Simulation summary

| compound | system | functional | remark | segregation energy from a substitutional site in bulk NiSi (negative if bound) (most stable site) [eV] |
|---|---|---|---|---|
| Si_Ni at the (011) twin boundary of MnP-type NiSi | 0.66 nm² per antisite atom | GGA-PBEsol | not checked against measurements | -0.39 |